DFT results

- AlGa3O8Ti [Cm, No. 8], at 10 GPa: GGA-PBEsol computed minimum direct band gap 2.826 eV
- Mg2S3Se2Sn3 [R-3m, No. 166], on the lattice of Mg2Pb3S3Se2: optB88-vdW computed E_gap 0.30 eV
- MgZn4SeTe4 [Imm2]: GGA-PBEsol (remark: without LO-TO splitting) highest-frequency Γ mode without LO–TO splitting 271 cm-1
- H6IrLiPb [F-43m, No. 216]: HSE computed minimum direct band gap 2.781 eV